Simulation summary

Compound & Symmetry & Functional & Remark & Energy relative to the Fmmm order [meV/atom] \\
\hline
monoclinic Ti4Si3Ge & C2/m, No. 12 & DFT-LDA & doubtful: it includes the strain energy of another functional's geometry & -4.356 \\
tetragonal TlGaSeTe & P4_2/mcm, No. 132 & DFT-LDA & - & 0.755 \\
In2TeS & P21/m & SCAN & doubtful: it includes the strain energy of another functional's geometry & -9.052 \\